r²SCAN+rVV10 run on (H₃O)₂NaAl₃F₁₂ (Pmna, no. 53) finished: net magnetic moment μ = 0.00 Bohr magnetons per atom
r2SCAN meta-GGA run on MgMnSi₂ (Pnma, no. 62) finished: net magnetic moment μ = 0.00 Bohr magnetons per atom
r2SCAN meta-GGA run on EuGa₂ (P6/mmm, no. 191) finished: net magnetic moment μ = 0.00 Bohr magnetons per atom
r²SCAN+U run on Lu₄V₃MoO₁₄ (R3̄m, no. 166) finished: net magnetic moment μ = 0.23 Bohr magnetons per atom
r²SCAN+D4 run on NO₃Br (P2₁/m, no. 11) finished: net magnetic moment μ = 0.00 Bohr magnetons per atom
r²SCAN+rVV10 run on Ag₂CaSiS₄ (I4̄2m, no. 121) finished: net magnetic moment μ = 0.00 Bohr magnetons per atom
r2SCAN meta-GGA run on Hf₃Ti₂Rh₃ (P6₃/mcm, no. 193) (remark: the magnetic order is undecided) finished: net magnetic moment μ = 0.15 Bohr magnetons per atom
r²SCAN+rVV10 run on ZnIn₂S₄ (I4̄, no. 82) finished: net magnetic moment μ = 0.00 Bohr magnetons per atom
r²SCAN+U+rVV10 run on FeAu3Cl6 (R-3) finished: net magnetic moment μ = 0.00 Bohr magnetons per atom
r²SCAN+U run on V2F5 (C2) (remark: the magnetic order is undecided) finished: net magnetic moment μ = 0.71 Bohr magnetons per atom
r2SCAN meta-GGA run on PrAu₄Bi (F4̄3m, no. 216) (remark: 4f moments left out) finished: net magnetic moment μ = 0.00 Bohr magnetons per atom
DFT (PBE) run on ThCO (C2/m) finished: net magnetic moment μ = 0.00 Bohr magnetons per atom